Calculated properties

Calculations on the (110) surface of BN (space group F-43m) with DD-RSH-CAM, as a correction to r2SCAN (remark: about 0.6 eV more on a face of like energy) yield an EA (DD-RSH-CAM) of 1.06 eV and an IP (DD-RSH-CAM, most stable surface) of 7.63 eV. In experiments on BN (cubic, F-43m), the electron affinity is -0.3 eV.

Calculations on the Li$_6$TeS$_2$(10-11) surface (space group P-31m) with DD-RSH-CAM, as a correction to r2SCAN yield an EA (DD-RSH-CAM) of 1.57 eV and an IP (DD-RSH-CAM, most stable surface) of 5.92 eV.